PBEsol + transition-state theory with r²SCAN vibrations run on tetragonal WSi₂ in I4/mmm, tetragonal, W vacancy defect (remark: the same calculation in r2SCAN missed its lab check on diffusion in compounds) finished: lg D of the migrating defect in the [001] direction (c axis), D in cm² s⁻¹, 300 °C = -63.5